With HSE06, we obtain for WCu3 [Fm-3m] a calculated energy gap of 0.00 eV.
With PBEsol, we obtain for ordered Cs0.5Rb0.5NaSe0.5S0.5 [Pm] (remark: doubtful: it relaxed to a cell whose proportions differ from the given one's by over 8%) a calculated energy gap of 2.14 eV.
With LDA, we obtain for Hf3IrAg2Al3 [P-62m] (at 12 GPa) a calculated energy gap of 0.00 eV.
With AM05, we obtain for Ag5Au3 [P2/m] (remark: doubtful: it includes the strain energy of another functional's geometry) a formation energy of -0.03 eV atom⁻¹.
With MS-B86bl, we obtain for FeZn2Al3Ga3 [P-62m] (remark: doubtful: it includes the strain energy of another functional's geometry) a formation energy of -0.05 eV atom⁻¹.
Calculations on LaMnSiN [P4/nmm] (no spin) with RPA@PBEsol (remark: doubtful: it includes the strain energy of another functional's geometry) yield a total energy relative to the ferromagnetically initialized calculation of 106.1 meV per Mn atom.
Calculations on Sn2BiScSe2S3 [Cm] (+3.6% biaxial strain in the (001) plane) with PBEsol yield a calculated energy gap of 0.33 eV.
Calculations on SnGeSe3 [P-31m] with rMS-RPBEl (remark: doubtful: it includes the strain energy of another functional's geometry) yield a formation energy of -0.22 eV atom⁻¹.
With MS-B86bl, we obtain for Fe5B2Pb [I4/mcm] a density of electronic states g(E) within roughly 0.4 eV on either side of the Fermi level of 0.693 states/eV per atom, a spin polarization near the Fermi level of -33.56 % and a maximum local spin moment of 2.216 μB.
Calculations on YCuGa [C2/m] with r²SCAN+rVV10 yield a formation energy of -0.58 eV atom⁻¹.
Calculations on MoAu4 [C2/m] with PBEsol+DMFT yield a largest screened d-shell local moment in the paramagnetic phase of 1.539 μB and a maximum short-time (τ = 0) d-shell moment of 2.364 μB.
With PBEsol, we obtain for Mn3Co4Pt [P-4m2] (+1.5% shear strain between [100] and [001]) (remark: doubtful) a density of electronic states g(E) within roughly 0.2 eV on either side of the Fermi level of 1.067 states/eV per atom, a spin polarization near the Fermi level of -42.03 %, a strain energy of 1.377 meV/atom and a shear stress τ of 2.599 GPa.
With PBEsol, we obtain for ordered RuSi0.75Ge0.25 [R3] (-2.4% uniaxial strain along [1-100]) a mean atomic volume of 13.1 Å^3/atom.
Calculations on 2H-VS2 (+2.4% shear strain between [1-100] and [0001]) with rev-vdW-DF2 yield an avg. NN distance rNN of 2.348 Å, a d_min(S–first shell) of 2.347 Å and a longest S bond length in the first coordination shell of 2.353 Å.
Calculations on Ti3GaC [Pm-3m] with HSEsol+SOC yield a bulk modulus B0 of 182 GPa.
Calculations on cubic Pb2ScNbO6 [Fm-3m] with PBEsol yield a mean atomic volume of 13.2 Å^3/atom.
Calculations on HgSiSe [P3m1] (at 3 GPa) with PBEsol yield a mean atomic volume of 20.4 Å^3/atom.
With PBEsol, we obtain for Pd5CoCu4Bi2 [Cm] a mean atomic volume of 15.0 Å^3/atom.
Calculations on Ba3CaLa2N4 [Pm] (at 6 GPa) with PET-OMAD-S (machine-learned potential) yield a mean atomic volume of 21.8 Å^3/atom.
Calculations on ZrNb2WC4 [R3m] with PET-OMAD-S (machine-learned potential) (remark: without LO-TO splitting) yield a highest Γ-point phonon frequency of 681 cm^-1.
Calculations on CaScIn6 [P4/mmm] with PET-OMat-S (machine-learned potential) (remark: without LO-TO splitting) yield a highest Γ-point phonon frequency of 172 cm^-1.
With PBEsol, we obtain for Nb5Cr [Cmmm] (-2% biaxial strain in the (001) plane) a density of electronic states g(E) within roughly 0.2 eV on either side of the Fermi level of 1.194 states/eV per atom, a strain energy of 11.79 meV/atom and a mean in-plane stress (negative in compression) of -6.064 GPa.
With PET-OMat-S (machine-learned potential), we obtain for Rb2Au2HfTe4 [C2/m] a min. optical phonon freq. at Γ (imag. as negative) of -30.81 cm^-1.
With HSE06, we obtain for ZrMo3Se2Te6 [P3m1] a calculated energy gap of 0.00 eV.